HSE run on TiMo2AlC2 (P63/mmc), V substituting for Mo, 25% V finished: average DOS within approximately ±0.4 eV of the Fermi level = 0.334 states/eV per atom
r2SCAN+rVV10 run on Cu8Mg3Sr (P3m1), Mn_Mg (next to 12 Cu and 4 Mg), on 1 of 9 sublattice sites finished: average DOS within approximately ±0.4 eV of the Fermi level = 0.352 states/eV per atom, spin polarisation near the Fermi level = -9.54 %, total spin moment per cell = 4.398 μB, maximum spin magnetic moment on a single atom = 4.305 μB
HISS run on NiCrP (P-62m), Vac_P^{0} (3-fold site), 27-site supercell finished: average DOS within approximately ±0.4 eV of the Fermi level = 0.251 states/eV per atom, spin polarisation near the Fermi level = 12.89 %, total spin moment per cell = 30.65 μB, maximum spin magnetic moment on a single atom = 3.486 μB
GGA-PBEsol run on Zr8C4N (R-3m) (remark: doubtful: the average over energy may be far from the value at the Fermi level itself, and can even change the other way) finished: average DOS within approximately ±0.4 eV of the Fermi level = 0.399 states/eV per atom
GGA-PBEsol run on GaK (Pnma) finished: average DOS within approximately ±0.4 eV of the Fermi level = 0.345 states/eV per atom
r2SCAN+SOC run on Cu4Ag8La (C2/m), Au_Ag (14-fold site), on 1 of 16 sublattice sites finished: average DOS within approximately ±0.4 eV of the Fermi level = 0.341 states/eV per atom
GGA-PBEsol run on ZrPdSn (P63/mmc), neutral Sn vacancy, 36-atom cell finished: average DOS within approximately ±0.4 eV of the Fermi level = 0.528 states/eV per atom
GGA-PBEsol run on Pd2AsSe (P2_1/c) finished: average DOS within approximately ±0.4 eV of the Fermi level = 0.479 states/eV per atom, modulus of rigidity (Hill average) = 27.97 GPa, Young's modulus (Voigt–Reuss–Hill average) = 77.34 GPa, polycrystalline Poisson's ratio ν (Hill average) = 0.382, polycrystalline longitudinal elastic wave velocity v_l = 4.117 km s⁻¹, v_t (polycrystal) = 1.797 km s⁻¹
AM05 run on PdRh2Sb (I4/mmm) finished: average DOS within approximately ±0.4 eV of the Fermi level = 0.971 states/eV per atom
optB88-vdW run on Ba2SnBi2 (P4/mbm) finished: average DOS within approximately ±0.4 eV of the Fermi level = 0.492 states/eV per atom
HSE run on Rh7Ir (Fm-3m) finished: average DOS within approximately ±0.4 eV of the Fermi level = 0.931 states/eV per atom
r²SCAN run on ZnAuPd2 (P4/mmm) finished: average DOS within approximately ±0.4 eV of the Fermi level = 0.251 states/eV per atom